compound & space group & case & method & remark & result \\
\hline
amorphous In-Ga-Zn oxide (In:Ga:Zn = 2:3:1) & - & In atom (with a share of the trapped electrons; neighbours O at 2.09, 2.24 and 2.26 Å; nearest metal Zn at 2.54 Å; 1.81 Å from the defect) at an O vacancy (charge 0; the missing O was bonded to 2 In, 1 Ga and 1 Zn; nearest metals Zn at 1.4 Å, In at 1.8 Å, In at 2.3 Å, Ga at 2.7 Å and Ga at 3.8 Å) & r2SCAN & not checked against measurements; a learned potential made the glass; with the core hole its sign may differ & initial-state ΔBE(In 1s) vs. the In mean in the defect-free film 0.20 eV; defect-induced initial-state shift in the In 1s binding energy of the same atom 0.00 eV \\
Ru(0001) with 1 ML of H in fcc sites & - & C atom (in C12H31MoN4, which has no bond to the surface; bonded to 3 H and C; one of 6 alike) of reacted Mo(NtBu)2(NMe2)2 (turned into C12H31MoN4 (with H from the slab, with no bond to the surface)), at a coverage of 0.63/nm² & r2SCAN ΔSCF on r2SCAN+rVV10 geometries & not checked against measurements; other products may be lower; the hole is probably overscreened in this small cell; a charge-transfer final state, so the main line may lie higher & core-level C 1s binding-energy shift (relative to C bonded to 3 H and C in gaseous Mo(NtBu)2(NMe2)2, after adding the adsorbate-free surface's work function) 1.04 eV; final-state (screening) part of the C 1s shift (relative to C bonded to 3 H and C in gaseous Mo(NtBu)2(NMe2)2, after adding the adsorbate-free surface's work function) -0.85 eV \\
SiF3CH3(ads) → SiF2CH3(ads) + F(ads) on tetragonal MoSi2(110) (Mo/Si termination) & - & - & rev-vdW-DF2 & this method missed its lab check; DFT didn't follow the whole path & activation energy from the adsorbed reactant 0.65 eV; ETS relative to the gas-phase reactant 0.25 eV \\
ZnO (zinc oxide) & - & Os-for-Zn substitution (Os(Zn)), overall spin moment 1 μB when the defect charge is +3, 0 μB when it is +2 & HISS & such values missed their lab check & emission bandwidth at 0 K for electron capture by a center of charge +3 0.48 eV \\
oxygen interstitial close to the amorphous Hf0.5Zr0.5O2/amorphous SiO2 interface & - & on the a-Hf0.5Zr0.5O2 side, 1.2 Å from interface 1, bonds to Zr: 3 at charge +1, 3 at charge -2 & HSE06 & one site in one model; includes a wider rearrangement of the stack; the defect moves or rebonds away from this site; not converged with the cell's size; this method missed its lab check; includes rebonding & 1D configuration coordinate offset ΔQ, charge states 0/-2 11.1 amu^½ Å \\
Al2O3 on InGaZnO4 (both amorphous) & - & N on O's site with added H (charge 0; 0.7 Å into the amorphous InGaZnO4 from the interface; nearest its centre are N at 0.5 Å, H at 0.5 Å and Zn at 2.1 Å) in a stack & PBEsol on HSE06 geometries & atoms' shifts narrowly missed their lab check; one small model of the interface; includes a wider rearrangement of the stack & change in initial-state O 1s binding energy caused by the defect at one atom 3.4 Å from its centre 0.11 eV; change in initial-state O 1s binding energy caused by the defect at one atom 3.5 Å from its centre 0.00 eV; change in initial-state Al 2p binding energy caused by the defect at one atom 3.6 Å from its centre 0.23 eV; change in initial-state O 1s binding energy caused by the defect at one atom 3.6 Å from its centre 1.00 eV \\
a shorted capacitor of polar (Pca21) Hf0.5Zr0.5O2 (111) between Ru(0001) electrodes & - & 6 cation planes thick, ordered alloy, hcp Ru strained to fit the film, abrupt single-domain model, polarization counted from cubic fluorite, with V in place of all the outermost cations and 1/2 O added for each outermost cation at its top interface, polarized toward the top interface, planes counted from the interface that the polarization points away from & r2SCAN+rVV10 & not checked against measurements; the film became distorted at an interface & out-of-plane polar displacement of cations relative to anions in cation layer 1 0.18 Å; out-of-plane polar displacement of cations relative to anions in cation layer 2 0.21 Å; out-of-plane polar displacement of cations relative to anions in cation layer 3 0.20 Å; out-of-plane polar displacement of cations relative to anions in cation layer 4 0.20 Å; out-of-plane polar displacement of cations relative to anions in cation layer 5 0.22 Å; out-of-plane polar displacement of cations relative to anions in cation layer 6 0.22 Å \\
interstitial C near the interface of amorphous Al2O3 on amorphous InGaZn4O7 & - & 0.1 Å into the amorphous Al2O3 from interface 2, bonded to 2 O + 1 Zn at charge +3, bonded to 1 Ga + 1 O + 1 Zn at charge 0, Fermi level at the VBM of amorphous InGaZn4O7, against graphite & r2SCAN & one site in one model; includes a wider rearrangement of the stack; not checked against measurements & formation energy for a defect charge of +1 2.16 eV; formation energy for a defect charge of 0 4.05 eV \\
TaN(001)/amorphous SiO2/TaN(001) with an excess of 4.0 O atoms nm⁻² & - & O atom (bonded to 1 Si at 1.60 Å and 1 Ta at 1.88 Å with an angle of 176°; 3.1 Å from the defect's centre; 1.8 Å into the amorphous SiO2 from the electrode's outer plane) at O on N's site (in the electrode's outer plane) in a stack & PBEsol ΔSCF on r2SCAN geometries & atoms' shifts narrowly missed their lab check; one small model of the interface & change in the same atom's O 1s binding energy on introducing the defect 0.18 eV; O 1s binding-energy shift excluding final-state screening, vs. the same atom with no defect 0.17 eV; ΔEB^final(O 1s), screening term only, vs. the same atom without the defect 0.01 eV \\
Ti2AlC & P6_3/mmc & cleavage fracture on (11-20) planes, MAX phase & r2SCAN & this method missed its lab check; may depend on the slab's thickness; r2SCAN probably overstates the clean faces' magnetism; leaves out plastic flow and lattice trapping & Griffith fracture toughness K_Ic (min. over crack front orientations) 1.23 MPa m^0.5; ideally brittle (Griffith) mode I toughness, maximised over crack front orientation 1.25 MPa m^0.5 \\
In2O3(111) (bixbyite, Ia-3, fluorinated surface, 3.4 F/nm²) & - & reaction In* + 3 F* + Hdmae(g) → In vacancy + InF2(dmae)(g) + HF(g) (dmae = 2-dimethylaminoethoxide) at a top In atom (originally bonded to 3 O and 3 F), simulation cell with a 1.78 nm² cross-section parallel to the surface & HSE06-D3(BJ)//r2SCAN+rVV10 & r2SCAN+rVV10 missed its lab check on which materials etch & ΔE_overall per atom removed 5.31 eV \\
amorphous In-Zn-O with In:Zn = 1:3 & - & O atom (bonded to 1 In and 3 Zn; 3.03 Å from the defect) at an O vacancy with one H 3.2 Å away (charge -1; as H on metal; the missing O was bonded to 4 Zn; the metals nearest to the vacant site are Zn at 1.5 Å, Zn at 1.6 Å, Zn at 2.0 Å, Zn at 2.7 Å and Zn at 3.2 Å) & r2SCAN & such values missed their lab check; a learned potential made the glass; it may ionize in a larger cell; metals trap two of the electrons, and in HSE06 such forms are almost never as stable as charge +1 & ¹⁷O quadrupole coupling C_Q (eQV_zz/h) -2.50 MHz; asymmetry parameter η of the electric field gradient tensor 0.16 \\
cubic scandium oxide & - & Mo at an interstitial site (Mo(i)) & DD-RSH-CAM & a lower state may be missing; a further charge may be stable; this method missed its lab check & highest stable charge state 6 e; lower end of the stable charge-state range 0.00 e \\
β-Si3N4 & P63/m & Re on Si's site, charge +1, spin 1, about Cs symmetry, nucleus: Si with 4 N at 1.73 to 1.76 Å, 3.25 Å from the atom with the most spin, mean of 2 alike & PBEsol on HSE06 geometries & - & atomic spin population (Voronoi partitioning) 0.017 electrons \\
Pd(111) with 1.0 Br per nm² on its terrace & - & etch step *PdBr + *Br → PdBr2(g) (the Pd is an adatom, and takes Br from the terrace), 1.05 nm² cell & transition-state theory on rev-vdW-DF2//r2SCAN+rVV10 & not checked against measurements; a higher saddle may lie on the way; another form of the site takes a further ligand with no barrier; its electronic state is in doubt; the products lie above the transition state; the saddle may be that of another motion & log10 of the rate constant for crossing the barrier (in s⁻¹) at 25 °C 10.9; log10 of the rate constant for crossing the barrier (in s⁻¹) at 250 °C 11.5; log10 of the rate constant for crossing the barrier (in s⁻¹) at 600 °C 11.9 \\
Ge(100)-p(2×2) (clean, buckled dimers) & - & Mg atom (bonded to 7 C, and to Ge of the surface) of intact adsorbed MgCp2, at a coverage of 0.78/nm² & r2SCAN+rVV10 & partly dissociated, with a bond stretched by over 18% & shortest Mg-C bond distance 2.30 Å; longest Mg–C bond 2.52 Å; magnesium–germanium bond distance to the surface 2.57 Å; z coordinate relative to the highest non-hydrogen atom of the slab without adsorbate 2.2 Å \\
amorphous In-Zn oxide (In:Zn = 2:1) & - & In atom (bonded to 6 O; 3.80 Å from the defect) at an O vacancy (charge +2; the missing O was bonded to 3 In; nearest metals In at 2.1 Å, In at 2.5 Å, In at 2.8 Å, Zn at 3.0 Å and Zn at 3.3 Å) & r2SCAN & not checked against measurements; a learned potential made the glass; includes a lasting rearrangement of the glass; without the cell's charged background, about 0.2 eV higher per unit of positive charge; with the core hole its sign may differ & initial-state ΔBE(In 1s) vs. the In mean in the defect-free film -0.26 eV; defect-induced initial-state shift in the In 1s binding energy of the same atom 0.11 eV \\
a-Ta3N5 & - & one H2 molecule, most stable site in a single supercell, center 2.48 Å from the nearest unperturbed host atom, shortest guest–host distance d(H–N) = 2.41 Å & r2SCAN on r2SCAN+rVV10 geometries & not checked against measurements; a learned potential made the glass; for the intact gas, which may also react with the glass & solution energy E_sol (gas-phase reference, negative = bound) 0.34 eV \\
HfZrO4 & Pc & Mn on Hf's site, polar orthorhombic phase, Hf and Zr in alternate (001) planes, charge -2, spin 5/2, about C1 symmetry, nucleus: O with 2 Zr at 1.97 to 2.07 Å and 1 Mn at 2.21 Å, 2.21 Å from the atom with the most spin, mean of 2 alike & HSE06 & the sign means little, as η is near 1 & oxygen-17 quadrupole coupling constant (QCC) 1.18 MHz; ηQ 0.93 \\
monolayer MoSe2 with an adsorbed Re_5 cluster & - & best structure from the search, no reaction with the substrate & r2SCAN+rVV10 & this method missed its lab check; rests on an intact structure that is metastable against reacting with the surface & Eb/n relative to isolated adatoms (positive = attractive) 2.97 eV; E_(N−1) + E1 − EN (adsorbed clusters and isolated adatom) 4.19 eV; binding energy relative to separate adsorbed clusters of 3 and 2 atoms (positive if bound) 5.17 eV \\
α-cristobalite SiO2(101) surface with 4.9 single silanol groups per nm² & - & band of the O-H stretch of weakly hydrogen-bonded OH bonded to Si (one mode per cell) at the reacting site after the step Ga-O-H* + HfCl4 → Ga-O-HfCl3* + HCl (earlier: GaMe3 binds at O-H and loses Me as CH4, then H2O replaces the grafted group's Me with OH, releasing CH4 (twice)), cell covering 1.6 square nanometres & rev-vdW-DF2 & not checked against measurements; the product may have lower forms & IIR per cell (E ⊥ surface) 18 km/mol \\
Cu diffusing along the Al(111)/TiN(111) CSL interface (N termination) & - & 13:12 surface unit cells, twist angle 16.1°, in-plane strain in TiN of -1.7% and -1.7% & r2SCAN & this method missed its lab check; an idealized interface; the clean interface may be only metastable & activation energy for diffusion along [-101] (including any defect formation energy) 1.14 eV; activation energy for diffusion along [1-21] (including any defect formation energy) 1.14 eV; activation energy difference relative to bulk diffusion, along the easiest direction -0.25 eV; activation energy of the triple product sδD_gb minus that of bulk diffusion (easiest direction) -0.50 eV \\
pristine molybdenum (110) substrate & - & surface Mo atom (bonded to 10 Mo, and to 2 C and Co of the adsorbate; 0.1 Å below the adsorbate-free surface's top heavy atom; one of 2 alike) beside intact adsorbed dicobalt hexacarbonyl tert-butylacetylene, at a coverage of 0.65/nm² & r2SCAN+rVV10 & partly dissociated, with a bond stretched by over 18% & shortest Mo-Mo bond distance 2.60 Å; max. Mo-Mo bond distance 3.18 Å; minimum Mo–C bond distance to the adsorbed species 2.19 Å; largest Mo(surface)–C(adsorbate) bond distance 2.20 Å; r(Mo_surf–Co_ads) 2.58 Å \\
amorphous InGaZnO_x (In/Ga/Zn molar ratio 1/3/2) & - & In atom (bonded to 6 O; 3.83 Å from the defect) at an O vacancy (charge +2; the missing O was bonded to 1 In and 2 Ga; nearest metals Ga at 2.4 Å, In at 2.5 Å, Ga at 2.5 Å, Zn at 2.9 Å and Zn at 3.3 Å) & LAK on r2SCAN geometries & such values missed their lab check, which had only other elements; a learned potential made the glass; the sign means little, as η is near 1 & C_Q (e²qQ/h) of ¹¹⁵In 201 MHz \\
GaAl3P4 & P-43m & Nb-for-Ga substitution (Nb(Ga)), ordered phase of the alloy & r2SCAN & - & nearest-neighbour Nb–P distance, charge state +2 2.41 Å; niobium displacement from the lattice site in the +2 charge state 0.02 Å; nearest-neighbour Nb–P distance, charge state +1 2.45 Å; niobium displacement from the lattice site in the +1 charge state 0.01 Å; nearest-neighbour Nb–P distance, charge state 0 2.48 Å; niobium displacement from the lattice site in the 0 charge state 0.01 Å \\
MoC (molybdenum monocarbide) & P-6m2 & cleavage fracture on (11-20) planes, WC-type, cleaved between atomic planes spaced 1.46 Å apart, both surfaces Mo/C-terminated & r2SCAN & - & decohesion stress at 1.05 Å opening without atomic relaxation 43.3 GPa; decohesion stress at 1.4 Å opening without atomic relaxation 26.6 GPa; decohesion stress at 1.9 Å opening without atomic relaxation 12.1 GPa; decohesion stress at 2.6 Å opening without atomic relaxation 4.74 GPa; decohesion stress at 3.6 Å opening without atomic relaxation 1.33 GPa \\
a-LaAlO3 & - & one H2 molecule, at one cell's bottleneck, in a ring of 2 Al, 2 La and 4 O atoms, centred 1.13 Å from the nearest atom of the undisturbed glass, closest contact H to O 1.87 Å & r2SCAN+rVV10 & not checked against measurements; a learned potential made the glass; bonds of the glass change; for the intact gas, which may also react with the glass; a lower site may be missing & migration barrier from the lowest-energy site to the highest saddle point on the most favorable path through the glass 1.22 eV \\
an S vacancy with added 2 H near the interface of amorphous HfO2 on monolayer MoS2 & - & 1.5 Å into the monolayer MoS2 from interface 1 & HISS & one site in one model; the passivant doesn't stay bonded at the defect; a broken-symmetry spin state; its depth differs with its charge; not checked against measurements & E_pass with H2 molecules, EF at midgap of monolayer MoS2, negative means exothermic -3.00 eV \\
θ-alumina & - & pair made of an Al-site vacancy and a Ga-for-Al substitution (V(Al)–Ga(Al)), charge -2, spin 1/2, on the Al site with 4 O at a mean 1.77 Å and the Al site with 4 O at a mean 1.77 Å, about C1 symmetry, nucleus: Al with 6 O at 1.81 to 2.09 Å, part of the defect, 6.33 Å from the atom with the most spin & HSE06 & - & e²qQ/h of ²⁷Al -11.4 MHz; ηQ 0.56; atomic spin population (Voronoi partitioning) 0.000 electrons \\
SiFI2 adsorbed on Co/Si-terminated CoSi2(110) & - & - & optB88-vdW//rev-vdW-DF2 & the same calculation in rev-vdW-DF2 missed its lab check & formation energy referenced to gas-phase HF, SiH4, HI and H2 -4.26 eV \\
AlN (aluminum nitride) & - & pair made of a C-for-N substitution and a C-for-N substitution (C(N)–C(N)), charge +1, spin 1/2, about Cs symmetry, nucleus: Al with 3 N at 1.87 to 1.90 Å and 1 C at 2.04 Å, 2.04 Å from the atom with the most spin, mean of 2 alike & HSE06 & this charge is never the stable one & e²qQ/h of ²⁷Al 7.13 MHz; ηQ 0.54; atomic spin population (Voronoi partitioning) 0.050 electrons; l = 0 projected spin population in the atom's PAW sphere 0.008 electrons; p-projected spin magnetization within the atom's PAW sphere 0.022 electrons; integrated d spin density inside the atomic PAW sphere 0.007 electrons \\
Sn_Si point defect near the Si4O5N2/Si(001) interface & - & at a depth of 1.2 Å in amorphous Si4O5N2 from interface 2, with 1 N and 3 O nearest neighbors & HSE06 & one site in one model; one charge is only metastable; includes a wider rearrangement of the stack; this method missed its lab check & trap energy ET − EV for the 0/-2 transition, with respect to the a-Si4O5N2 valence band 4.13 eV; separation between the amorphous Si4O5N2 conduction-band edge and the 0/-2 trap level, EC − Et 1.87 eV \\